{"formula": "a-Al2O3 (7.2 OH/nm²)", "case": "(1,3-cyclohexadiene)(p-cymene)ruthenium adsorbed, 1.11 nm² of surface per supercell", "xc": "transition-state theory on ωB97M-V//r²SCAN+rVV10", "remark": "not checked against measurements; includes a surface proton's move; one patch of a glass that a learned potential made; the slab has a lower form", "Arrhenius E_des for intact molecular desorption at 250 °C [eV]": 1.29, "150 °C rate constant for desorption as the intact molecule, as log10(k/s⁻¹)": 3.1, "250 °C rate constant for desorption as the intact molecule, as log10(k/s⁻¹)": 6.1, "350 °C rate constant for desorption as the intact molecule, as log10(k/s⁻¹)": 8.1, "450 °C rate constant for desorption as the intact molecule, as log10(k/s⁻¹)": 9.5}
{"formula": "aminated monoclinic HfO2(001), with 3.8 bridging NH2 and 3.8 bridging OH per nm²", "case": "etch step *Hf + *OH + HI(g) → *Hf-I + H2O(g) (HI turning OH into H2O), periodic surface cell, 1.06 nm² in area", "xc": "transition-state theory on RPBE//r²SCAN+rVV10", "remark": "not checked against measurements; the products lie above the transition state; the surface is metastable, as it has a lower form", "lg(r/s⁻¹) per free surface site at 25 °C, starting from the gas at a pressure of 1 Torr": -2.7, "lg(r/s⁻¹) per free surface site at 250 °C, starting from the gas at a pressure of 1 Torr": -0.6, "lg(r/s⁻¹) per free surface site at 600 °C, starting from the gas at a pressure of 1 Torr": 0.7}
{"formula": "ZnTe", "sg": "F-43m, #216", "case": "1/2⟨110⟩{001} edge dislocation, 1/2⟨110⟩(001) slip system, line along ⟨110⟩, most stable core structure found, dipole array with a core–core distance of 21 Å", "xc": "r2SCAN", "remark": "not checked against measurements; the crystal between the cell's cores is strongly sheared", "min. bond angle (Zn core) [°]": 81, "maximum bond angle at the Zn core [°]": 140, "min. ΔV_Voronoi/V_bulk, Zn core [%]": -8.4, "maximum Voronoi volumetric strain of an atom at the Zn core, relative to bulk [%]": 21.8}
{"formula": "the reaction SiH3F* → SiH2F* + H* on Ir(211)", "xc": "optB88-vdW//rev-vdW-DF2", "remark": "the same calculation in rev-vdW-DF2 missed its lab check; it probably has a faster way to split; no saddle was found on the path", "ΔE_max of the proposed path vs. adsorbed reactant [eV]": 0.01, "apparent activation energy along the proposed path, relative to the reactant in the gas phase [eV]": -0.38}